Calculated properties

When Mo3Mn3Pt2 (No. 187) (+2.4% uniaxial strain along [1-100]) is calculated with GGA-PBEsol, the average volume per atom is 13.6 Å3/atom.

When Na3ScF6 (Fm-3m) (on the lattice of Na3AlF6) is calculated with GGA-PBEsol (remark: doubtful: a control may not isolate what it is meant to, or may not be quite as described), the electron effective mass m* is 0.58 m0.

We ran optB88-vdW on lithium hexafluorophosphate (LiPF6) (No. 148) and found that its average volume per atom is 10.0 Å3/atom.

When PbMg3S4 (No. 160) (at 3 GPa) is calculated with GGA-PBEsol, the average volume per atom is 23.7 Å3/atom.